Task: estimate the r2SCAN meta-GGA result for ordered AuCd₀.₇₅Zn₀.₂₅ (No. 164).
Answer: ρ_calc 12.77 g/cm³, energy relative to competing phases 18 meV per atom, energy of cohesion 2.50 eV per atom and density of states at the Fermi energy 0.32 per eV per atom

Q: What does r2SCAN meta-GGA give for Li₂Lu₂N₇Y₄ (No. 139)?
A: The ρ_calc is 6.85 g/cm³, the energy relative to competing phases is 149 meV per atom, the energy of cohesion is 5.66 eV per atom and the density of states at the Fermi energy is 0.13 per eV per atom.

Task: estimate the r2SCAN meta-GGA result for calcium-ferrite-type CaGa₂O₄ (No. 62).
Answer: ρ_calc 5.63 g/cm³, energy relative to competing phases 8 meV per atom and energy of cohesion 5.18 eV per atom

Experiment gives CuS2 (pyrite type, Pa-3) a density of 4.24 g/cm³.
Task: estimate the vdW-DF3-opt2 result for CuS₂ (copper disulfide) (No. 58).
Answer: ρ_calc 4.33 g/cm³, energy relative to competing phases -35 meV per atom and density of states at the Fermi energy 0.44 per eV per atom

Q: What does r2SCAN meta-GGA give for AsCuLaO (No. 129)?
A: The ρ_calc is 6.77 g/cm³, the energy relative to competing phases is -30 meV per atom, the energy of cohesion is 5.32 eV per atom and the density of states at the Fermi energy is 0.37 per eV per atom.

Measurements on Y2O2S (hexagonal, P-3m1) find a density of 4.9 g/cm³.
Q: What does r2SCAN meta-GGA give for Y₂O₂S (yttrium oxysulfide) (No. 71)?
A: The ρ_calc is 4.15 g/cm³, the energy relative to competing phases is 79 meV per atom and the energy of cohesion is 6.81 eV per atom.

Task: estimate the r2SCAN meta-GGA result for CsHf2Zr4As4Te4 (P2/m).
Answer: ρ_calc 6.53 g/cm³, energy relative to competing phases 34 meV per atom, energy of cohesion 4.99 eV per atom and density of states at the Fermi energy 0.31 per eV per atom

Task: estimate the r2SCAN+rVV10 result for ordered SnTe₀.₆Se₀.₂S₀.₂ (No. 160).
Answer: ρ_calc 6.17 g/cm³, energy relative to competing phases 38 meV per atom and energy of cohesion 3.36 eV per atom

Q: What does r2SCAN+rVV10 give for ordered Mg₀.₅Hg₀.₁₂₅Cd₀.₂₅Zn₀.₁₂₅Sb₂ (No. 23)?
A: The ρ_calc is 5.73 g/cm³, the energy relative to competing phases is 47 meV per atom and the energy of cohesion is 2.49 eV per atom.

Task: estimate the optB86b-vdW result for As₂Nb₃Te₂ (No. 160).
Answer: ρ_calc 7.64 g/cm³, energy relative to competing phases 28 meV per atom and density of states at the Fermi energy 0.57 per eV per atom

Q: What does r2SCAN meta-GGA give for Sc3Ti4N8 (R-3m)?
A: The ρ_calc is 4.53 g/cm³, the energy relative to competing phases is 56 meV per atom, the energy of cohesion is 6.49 eV per atom and the density of states at the Fermi energy is 0.13 per eV per atom.

Task: estimate the r2SCAN meta-GGA result for Au₆CdY₂ (No. 139).
Answer: ρ_calc 13.43 g/cm³, energy of cohesion 3.95 eV per atom and density of states at the Fermi energy 0.326 per eV per atom

Q: What does r2SCAN+U give for LiNiSbO4 (Pmc21)?
A: The ρ_calc is 5.62 g/cm³ and the energy relative to competing phases is 73 meV per atom.

Q: What does r2SCAN meta-GGA give for CrO₆V₂Zr (No. 146)?
A: The ρ_calc is 5.29 g/cm³ and the energy of cohesion is 6.37 eV per atom.

Task: estimate the r2SCAN meta-GGA result for LaNO₅SrTi₂ (No. 7).
Answer: ρ_calc 5.70 g/cm³, energy relative to competing phases 11 meV per atom and energy of cohesion 6.62 eV per atom

Task: estimate the r2SCAN+rVV10 result for Si2CN4 (P63/m).
Answer: ρ_calc 2.63 g/cm³, energy relative to competing phases 318 meV per atom and energy of cohesion 5.80 eV per atom